Calculated properties

## Pb2CGe in R3m, +5.4% shear strain between [0001] and [1-100]
DFT (LDA) results
remark: doubtful: it includes the strain energy of another functional's geometry
strain energy: 4.740 meV atom⁻¹

## ruthenium tetraoxide in #15, -1.6% uniaxial deformation along [001]
PET-OMAD-S+D3(BJ) (machine-learned potential) results
strain energy: 0.153 meV atom⁻¹
uniaxial stress (+ tensile, − compressive): -0.225 GPa

## PtNiSi$_2$ (platinum nickel silicide) in #31, biaxially strained by -3% in the (001) plane, cell otherwise fixed
PET-MAD-S 1.6 (machine-learned potential) results
strain energy: 31.57 meV atom⁻¹
average in-plane normal stress (+ tensile, − compressive): -13.45 GPa

## ordered In$_{0.5}$Ga$_{0.5}$Se in #156, +3% uniaxial deformation along [11-20]
rev-vdW-DF2 results
strain energy: 4.418 meV atom⁻¹
uniaxial stress (+ tensile, − compressive): 1.710 GPa

## GaVS$_4$ (gallium vanadium sulfide) in #63, under biaxial strain of -1.6% in the (001) plane
DFT-PBEsol results
strain energy: 3.254 meV atom⁻¹
average in-plane normal stress (+ tensile, − compressive): -1.570 GPa

## ordered In$_{0.5}$Ga$_{0.5}$N in #156, under biaxial strain of +1.5% in the (11-20) plane
DFT-PBE results
strain energy: 5.134 meV atom⁻¹
average in-plane normal stress (+ tensile, − compressive): 4.024 GPa

## Ca2Hg3Ge in R-3m, +1% uniaxial strain along [11-20]
PET-OMat-S (machine-learned potential) results
strain energy: 0.255 meV atom⁻¹
uniaxial stress (+ tensile, − compressive): 0.331 GPa

## WCr$_3$O$_8$ (tungsten chromium oxide) in #65, biaxially strained by +1.6% in the (001) plane, cell otherwise fixed
MACE-MPA-0 (machine-learned potential) results
strain energy: 6.385 meV atom⁻¹
average in-plane normal stress (+ tensile, − compressive): 5.739 GPa

## KNi$_2$Se$_2$ (potassium nickel selenide) in #139, under biaxial strain of +1% in the (001) plane
PET-MAD-S 1.6 (machine-learned potential) results
strain energy: 0.649 meV atom⁻¹
average in-plane normal stress (+ tensile, − compressive): 0.508 GPa

## Hf$_3$Ni$_2$Si$_3$ (hafnium nickel silicide) in #63, under biaxial strain of -3% in the (001) plane
PET-OMat-S (machine-learned potential) results
strain energy: 28.68 meV atom⁻¹
average in-plane normal stress (+ tensile, − compressive): -10.51 GPa

## Rb$_2$Au$_2$I$_5$Cl in #8, under biaxial strain of -3% in the (100) plane
DFT (LDA) results
strain energy: 13.33 meV atom⁻¹
average in-plane normal stress (+ tensile, − compressive): -2.219 GPa

## ordered CdS$_{0.75}$Se$_{0.25}$ in #215, +2% uniaxial deformation along [110]
PET-OMAD-S (machine-learned potential) results
strain energy: 1.401 meV atom⁻¹
uniaxial stress (+ tensile, − compressive): 0.898 GPa

## Pb$_8$S$_2$Se$_3$Te$_3$ in #25, -1% uniaxial deformation along [001]
SevenNet-l3i5 (machine-learned potential) results
strain energy: 0.565 meV atom⁻¹
uniaxial stress (+ tensile, − compressive): -0.584 GPa

## berlinite-type gallium(III) phosphate, under biaxial strain of +1.2% in the (0001) plane
PET-OMat-S+D3(BJ) (machine-learned potential) results
strain energy: 0.823 meV atom⁻¹
average in-plane normal stress (+ tensile, − compressive): 0.828 GPa

## Cd$_3$In$_2$GeO$_8$ in #8, under biaxial strain of +0.75% in the (001) plane
DFT-PBE results
strain energy: 0.527 meV atom⁻¹
average in-plane normal stress (+ tensile, − compressive): 0.982 GPa

## ordered W$_{0.5}$Mo$_{0.5}$S$_2$, free-standing 2D crystal, -2% in-plane biaxial strain
DFT-PBE results
strain energy: 13.41 meV atom⁻¹
avg. in-plane σ$_{2D}$ (tension > 0): -3.685 N/m

## orthorhombic perovskite magnesium metagermanate, -1.5% uniaxial deformation along [001]
MACE-MPA-0 (machine-learned potential) results
strain energy: 1.979 meV atom⁻¹
uniaxial stress (+ tensile, − compressive): -4.456 GPa

## InGa$_2$As$_3$ (indium gallium arsenide) in #44, under uniaxial strain of +4.5% in the [001] direction, other dimensions fixed
GFN1-xTB (tight binding) results
strain energy: 12.55 meV atom⁻¹
uniaxial stress (+ tensile, − compressive): 3.575 GPa

## ordered Hf$_{0.5}$Zr$_{0.5}$O$_2$ in #115, biaxially strained by +1.6% in the (001) plane, cell otherwise fixed
DFT (LDA) results
strain energy: 10.83 meV atom⁻¹
average in-plane normal stress (+ tensile, − compressive): 9.849 GPa

## 1T-hafnium(IV) selenide, applied [11-20]–[0001] shear of +3%
r²SCAN+rVV10 results
strain energy: 0.789 meV atom⁻¹
tangential stress: 0.338 GPa

## ordered In$_{0.5}$Ga$_{0.5}$S in #187, +1.5% uniaxial deformation along [0001]
PBE+D3 results
strain energy: 0.664 meV atom⁻¹
uniaxial stress (+ tensile, − compressive): 0.540 GPa

## ordered Hf$_{0.25}$Ti$_{0.75}$O$_2$ in #12, under biaxial strain of -1% in the (100) plane
PET-MAD-S 1.6 (machine-learned potential) results
strain energy: 2.148 meV atom⁻¹
average in-plane normal stress (+ tensile, − compressive): -3.149 GPa

## SnBi2Te4 in I-4m2, +1% uniaxial strain along [001], other dimensions held
MACE-MPA-0 (machine-learned potential) results
strain energy: 0.781 meV atom⁻¹
uniaxial stress (+ tensile, − compressive): 0.689 GPa

## CdZn$_2$S$_3$ (cadmium zinc sulfide) in #119, under biaxial strain of -1% in the (001) plane
PBE+D3(BJ) results
strain energy: 1.061 meV atom⁻¹
average in-plane normal stress (+ tensile, − compressive): -0.725 GPa